DFT results

| compound | space group | system | theory | remark | result |
|---|---|---|---|---|---|
| Ag2Ga3 | P-3m1, trigonal | - | GGA-PBEsol | - | average nearest-neighbour interatomic distance 2.635 Å; unit-cell parameter a 4.385 Å; c-axis length 5.490 Å; average Ag-site bond length (11 nearest neighbors) 2.825 Å |
| NiBi | P63/mmc, hexagonal | on the lattice of NiSb | GGA-PBEsol | - | average nearest-neighbour interatomic distance 2.564 Å; average Bi-site bond length (6 nearest neighbors) 2.592 Å |
| LiF | - | +2% biaxial strain in the (111) plane, other dimensions held | GGA-PBEsol | - | average nearest-neighbour interatomic distance 2.028 Å; minimum first-shell coordination distance d_min of F 2.028 Å; maximum distance from F to its first-shell neighbors 2.028 Å |
| MoCu2Al | F-43m, cubic | on the lattice of NiCu2Al | GGA-PBEsol | - | average nearest-neighbour interatomic distance 2.466 Å; average Mo-site bond length (8 nearest neighbors) 2.466 Å |
| magnesite (MgCO3) | R-3c | +1% biaxial strain in the (0001) plane, other dimensions held | GGA-PBEsol | - | average nearest-neighbour interatomic distance 1.459 Å; minimum first-shell coordination distance d_min of C 1.295 Å; maximum distance from C to its first-shell neighbors 1.295 Å |
| ZrGeC2 | P3m1, trigonal | on the lattice of ZrSiC2 | GGA-PBEsol | - | average nearest-neighbour interatomic distance 1.989 Å; average Ge-site bond length (4 nearest neighbors) 1.994 Å |
| Sr3Ga3Si2GeH3 | R3, rhombohedral | - | GGA-PBEsol | doubtful | average nearest-neighbour interatomic distance 2.101 Å |
| RuCoSi2 | P4/mmm, tetragonal | on the lattice of RuCoAl2 | GGA-PBEsol | - | average nearest-neighbour interatomic distance 2.496 Å; average Si-site bond length (14 nearest neighbors) 2.686 Å |
| Li3In2 | R-3m, rhombohedral | +3% shear strain between [1-100] and [0001] | GGA-PBEsol | - | average nearest-neighbour interatomic distance 2.811 Å; minimum first-shell coordination distance d_min of Li 2.771 Å; maximum distance from Li to its first-shell neighbors 3.294 Å |
| ThCr2Si2-type SrCo2Si2 | - | on the lattice of LaCo2Si2 | GGA-PBEsol | - | average nearest-neighbour interatomic distance 2.429 Å; average Sr-site bond length (16 nearest neighbors) 3.155 Å |
| PtCu2Al | Fm-3m, cubic | on the lattice of ZrCu2Al | r²SCAN | - | average nearest-neighbour interatomic distance 2.686 Å; average Pt-site bond length (8 nearest neighbors) 2.686 Å |
| AlB2-type HfB2 | P6/mmm | +1.5% shear strain between [1-100] and [11-20] | GGA-PBEsol | - | average nearest-neighbour interatomic distance 2.025 Å; minimum first-shell coordination distance d_min of Hf 2.488 Å; maximum distance from Hf to its first-shell neighbors 2.504 Å |
| δ-WN | P-6m2, hexagonal | on the lattice of WC | GGA-PBEsol | - | average nearest-neighbour interatomic distance 2.193 Å; average N-site bond length (6 nearest neighbors) 2.193 Å |
| hexagonal Li3P | P63/mmc, hexagonal | +2% biaxial strain in the (11-20) plane, other dimensions held | GGA-PBEsol | doubtful | average nearest-neighbour interatomic distance 2.490 Å; minimum first-shell coordination distance d_min of Li 2.440 Å; maximum distance from Li to its first-shell neighbors 2.801 Å |
| wurtzite AlN | P63mc | -2.25% biaxial strain in the (0001) plane, other dimensions held | GGA-PBEsol | - | average nearest-neighbour interatomic distance 1.860 Å; minimum first-shell coordination distance d_min of Al 1.860 Å; maximum distance from Al to its first-shell neighbors 1.882 Å |
| zincblende SnGe | - | +3% biaxial strain in the (001) plane, other dimensions held | r²SCAN | - | average nearest-neighbour interatomic distance 2.707 Å; minimum first-shell coordination distance d_min of Sn 2.707 Å; maximum distance from Sn to its first-shell neighbors 2.707 Å |
| B2NP | P3m1, trigonal | +1.5% biaxial strain in the (0001) plane, other dimensions held | GGA-PBEsol | - | average nearest-neighbour interatomic distance 1.702 Å; minimum first-shell coordination distance d_min of P 1.861 Å; maximum distance from P to its first-shell neighbors 1.976 Å |
| In2AlP2Sb | I-4m2, tetragonal | on the lattice of In2AlAs2Sb | r²SCAN | - | average nearest-neighbour interatomic distance 2.597 Å; average P-site bond length (4 nearest neighbors) 2.567 Å |
| argutite (GeO2) | - | +4.5% biaxial strain in the (100) plane, other dimensions held | GGA-PBEsol | - | average nearest-neighbour interatomic distance 1.944 Å; minimum first-shell coordination distance d_min of O 1.944 Å; maximum distance from O to its first-shell neighbors 1.978 Å |
| KBr | Fm-3m, cubic | on the lattice of RbBr | GGA-PBEsol | - | average nearest-neighbour interatomic distance 3.424 Å; average K-site bond length (6 nearest neighbors) 3.424 Å |
| CaNi2P2 | I4/mmm, tetragonal | on the lattice of CaNi2Si2 | GGA-PBEsol | - | average nearest-neighbour interatomic distance 2.445 Å; average P-site bond length (5 nearest neighbors) 2.326 Å |
| HfNbTiN3 | I4mm, tetragonal | on the lattice of HfZrTiN3 | r²SCAN | - | average nearest-neighbour interatomic distance 2.156 Å; average Nb-site bond length (6 nearest neighbors) 2.254 Å |
| bct In | - | +1.5% biaxial strain in the (001) plane, other dimensions held | GGA-PBEsol | - | average nearest-neighbour interatomic distance 3.304 Å |
| YP | Fm-3m | on the lattice of LaP | GGA-PBEsol | - | average nearest-neighbour interatomic distance 2.988 Å; average Y-site bond length (6 nearest neighbors) 2.988 Å |